* free-standing (100) slab of polar orthorhombic (Pca21) HfO₂ with 6 cation layers, bulk P ∥ c, 2×1 cell, adsorbate-free: one-shot HSE06 on r2SCAN+rVV10 orbitals and geometries (remark: not checked against measurements; the k-mesh can miss a band edge) electron affinity from the bulk CBM, averaged over both surfaces 2.55 eV
* free-standing (001) slab of monoclinic (P21/c) Hf₀.₅Zr₀.₅O₂ with 6 cation layers, cations ordered in alternating Hf and Zr planes, 2 NH₃ per surface, in-plane cell area 27 Å²: HSE06 on r2SCAN+rVV10 geometries (remark: not checked against measurements; the lowest empty level may be a vacuum state; sensitive to the arrangement of H; the k-mesh can miss a band edge) EEA on the high-vacuum-level side of the film 0.84 eV, electron affinity of the surface with the lower vacuum level 0.66 eV, calculated energy gap (counting any surface states) 4.2 eV
* a free-standing (100) film of 4 cation layers cut from polar orthorhombic (Pca21) ZrO2, polar axis c, with 2 × (O replaced by 2 F) on each face per 26 Å² cell: r2SCAN+rVV10 (remark: not checked against measurements; the k-mesh can miss a band edge) electron affinity from the bulk CBM, averaged over both surfaces 5.00 eV